Calculated properties

## Al$_{3}$P$_{2}$Sb [I$\bar{4}$m2, tetragonal]
GGA-PBEsol results
unit-cell edge length a: 4.030 Å
c-axis length: 17.07 Å
crystallographic density D$_{x}$: 3.169 g cm⁻³
mean nearest-neighbour distance: 2.436 Å
average distance d$_{avg}$ from P to the 4 nearest atoms: 2.403 Å

## orthorhombic NiGe [Pnma], (100) surface, 5.3 Å film
r²SCAN results
work function: 4.63 eV

## K$_{4}$Na$_{2}$Al$_{2}$AsP$_{3}$ [Cm, monoclinic]
PET-OMat-S (machine-learned potential) results
average volume per atom: 26.4 Å3/atom

## elemental iron(110) slab [Fm$\bar{3}$m, cubic], 10.8 Å thick
GGA-PBEsol results
remark: doubtful
mean nearest-neighbour distance: 2.329 Å
film thickness (nucleus to nucleus): 9.369 Å
minimum nearest-neighbour distance: 2.281 Å

## PbGeC$_{2}$ [P3m1, trigonal]
PET-MAD-S 1.6+D3(BJ) (machine-learned potential) results
average volume per atom: 15.0 Å3/atom

## TiSnO$_{4}$(100) slab [I$\bar{4}$m2, tetragonal], 3.8 Å thick
GGA-PBE results
VBM depth below vacuum: 7.63 eV

## Si$_{3}$C$_{2}$Sn(11$\bar{2}$0) slab [P3m1, trigonal], 7.0 Å thick
r²SCAN results
density of states within about 0.2 eV of the Fermi energy: 0.149 states/eV per atom

## TiSiN$_{2}$O [Cm, monoclinic]
HSE results
computed band gap: 3.40 eV

## In$_{2}$TeSe [P6$_{3}$mc, hexagonal]
rev-vdW-DF2 results
Hill-averaged shear modulus G$_{H}$: 12.14 GPa
polycrystalline Young's modulus (Hill): 30.97 GPa
second-order elastic constant C$_{11}$: 52.48 GPa
second-order elastic constant C$_{12}$: 16.53 GPa
second-order elastic constant C$_{13}$: 11.00 GPa
second-order elastic constant C$_{33}$: 32.23 GPa

## In2GaTe2Se [P3m1], Pb substituting for In (next to 6 Te), 25% Pb
optB86b-vdW results
density of states within about 0.4 eV of the Fermi energy: 0.342 states/eV per atom

## 3R-tungsten(IV) sulfide
GGA-PBEsol results
computed band gap: 0.85 eV
observed: optical gap 2.07 eV (3R)

## Mg$_{2}$ZnCl$_{6}$, nanosheet
DFT-LDA results
CBM depth below vacuum: 3.19 eV

## ScAlO3 [R3c]
GGA-PBEsol results
static ε$_{r}$: 15.4

## CaMgGe$_{2}$Si$_{2}$ [R3m, rhombohedral]
GGA-PBEsol results
density of states within about 0.4 eV of the Fermi energy: 0.223 states/eV per atom

## Rb$_{2}$KAuO [P4/mmm, tetragonal]
MACE-MPA-0 (machine-learned potential) results
average volume per atom: 32.6 Å3/atom

## WMoSi4 [Pmmn]
PET-OMat-S (machine-learned potential) results
Hill-averaged shear modulus G$_{H}$: 159.8 GPa
polycrystalline Young's modulus (Hill): 382.1 GPa

## Pb6SSe2Te3 [C2/m]
GGA-PBE results
remark: doubtful: it includes the strain energy of another functional's geometry
E$_{f}$: -0.47 eV per atom

## FeCo$_{2}$Pt(110) slab [Pmmm, orthorhombic], 6.3 Å thick
GGA-PBEsol results
density of states within about 0.2 eV of the Fermi energy: 1.126 states/eV per atom
spin polarisation in the vicinity of the Fermi level: -66.56 %
maximum local spin moment: 2.856 μ_B

## α-Bi$_{2}$SeO$_{5}$ [Aem2, orthorhombic], neutral O monovacancy (site 4 of 6), relative to the pure elements, supercell of 32 atoms
MACE-MPA-0+D3(BJ) (machine-learned potential) results
energy of formation: 2.62 eV

## NbPt$_{2}$Al$_{3}$ [Pmc2$_{1}$, orthorhombic], Ga dopant on a Pt site (11-fold site), 1 of 8 replaced
GGA-PBE results
unit-cell edge length a: 3.960 Å
lattice parameter b: 8.469 Å
c-axis length: 5.634 Å
avg. dopant–NN distance (11 neighbors): 2.816 Å
volume change per atom: 0.280 %

## Hf$_{2}$Sn$_{2}$S$_{3}$Te$_{4}$Se [Pm, monoclinic]
PBE+D3(BJ) results
average volume per atom: 27.5 Å3/atom

## MoRuSi(110) slab [F$\bar{4}$3m, cubic], 4.1 Å thick
PET-OMat-S (machine-learned potential) results
surface energy: 2.19 J m-2

## CsCl-type MgY(110) slab, 13.4 Å thick
DFT-LDA results
density of states within about 0.2 eV of the Fermi energy: 1.157 states/eV per atom

## CoNiSi4 [R-3m], neutral Si vacancy (4-fold site), 24-atom cell
GGA-PBE results
density of states within about 0.4 eV of the Fermi energy: 0.322 states/eV per atom